HISS predicts that fluorine incorporated in place of oxygen in a low-density amorphous InGaZnO4 network (mass density 5.53 g/cm³) (at an O site originally bonded to Ga at 1.81 Å, Ga at 1.90 Å, In at 2.14 Å) (remark: a learned potential made the glass; not checked against measurements; one site in one model) has a reaction energy for filling the oxygen vacancy with ½F2 (charge state 0 → +1, Fermi level at the CBM, negative if favorable) of -4.59 eV and a reaction energy for filling the oxygen vacancy with ½F2 (charge state +2 → +1, Fermi level at the CBM, negative if favorable) of -4.80 eV.